DFT results

r2SCAN-D4//ωB97X-D3(BJ) gives the gas-phase dissociative ionization e⁻ + SnH2(NMe2)2 → SnH(NMe2)2 + H⁺ + 2 e⁻ (remark: not checked against measurements) a thermochemical threshold at 0 K of 16.30 eV.

HSE06 on r2SCAN geometries predicts that a Zn atom (neighbours O at 1.96, 1.99, 2.00 and 2.02 Å; nearest metal Ga at 2.94 Å; 4.1 Å from the defect) at interstitial H (charge 0; as H on metal; nearest metals Zn at 1.7 Å, Zn at 1.7 Å, Zn at 2.4 Å, Ga at 3.0 Å and Ga at 3.3 Å) in amorphous Ga-Zn-O with Ga:Zn = 1:5 (remark: a learned potential made the glass; this form is never the stable one in HSE06) has an integrated s spin density within the atom's PAW sphere of -0.002 electrons, a spin-up minus spin-down p occupancy of the atom's PAW sphere of 0.001 electrons and a net spin of d character in the atom's projector augmented-wave sphere of 0.004 electrons.